GGA-PBEsol gives cubic In4FeMnO8 (No. 216) (+2% biaxial strain in the (001) plane, other dimensions held) (remark: not the ground state) an average nearest-neighbor distance ⟨d_NN⟩ of 2.110 Å, a min. Fe–1NN distance of 2.057 Å and a distance from Fe to its farthest first-shell neighbor of 2.057 Å.
GGA-PBE predicts that cubic gallium(III) phosphide (No. 216) (on the lattice of GaAs) has an average nearest-neighbor distance ⟨d_NN⟩ of 2.486 Å and a P-site bond length averaged over the 4 nearest neighbours of 2.486 Å.
GGA-PBE gives HfTaCSi (R3m) (+2.4% biaxial strain in the (0001) plane, other dimensions held) an average nearest-neighbor distance ⟨d_NN⟩ of 2.382 Å, a min. C–1NN distance of 2.232 Å and a distance from C to its farthest first-shell neighbor of 2.290 Å.
GGA-PBEsol predicts that tetragonal AlCoFe2 (No. 123) (+4.5% shear strain between [110] and [001]) has an average nearest-neighbor distance ⟨d_NN⟩ of 2.382 Å, a min. Fe–1NN distance of 2.358 Å and a distance from Fe to its farthest first-shell neighbor of 2.926 Å.